β-Ga2O3 (C2/m) with As on 8.33% of the Ga sites (3.2×10²¹ cm⁻³), periodic array of neutral dopants, site beside 6 O, at the undoped r2SCAN lattice, site symmetry m, no spin-orbit coupling; LAK on r2SCAN geometries (remark: not checked against measurements); calculated mean energy of the As s in-gap level relative to the valence band maximum 1.89 eV; calculated bottom of the As s level in the gap, above the valence band edge 1.42 eV; calculated top of the in-gap As s band above the valence band maximum 2.09 eV; filled fraction of the As s in-gap level 100 %; arsenic share of the arsenic s level in the band gap 30 %